CaNi4O6 (Cmcm) by DFT-r2SCAN -> calculated bandgap 0.00 eV